Formula & Case & Method & Remark & Mean Br-Mg bond order ICOBI (added Br bonded to 2 Mg) \\
\hline
clean (100) surface of MgO following HBr adsorption to a coverage of 2.8 molecules/nm² & 1.41 nm² cell & r²SCAN+rVV10 & a rebuilt layer, which a real surface needn't reach; from a provisional projection & 0.20 \\